Calculated properties

At the DD-PBE0 on HSE06 geometries level, Mn on Ga's site in zinc-blende GaAs (F-43m) (charge 0, spin 2, about C3v symmetry, nucleus: As with 3 Ga at 2.43 to 2.44 Å and 1 Mn at 2.52 Å, 2.52 Å from the atom with the most spin) shows a CQ(⁷⁵As) of -25.3 MHz and a ∫(ρ↑ − ρ↓) dV over the atom's Voronoi cell of -0.092 electrons.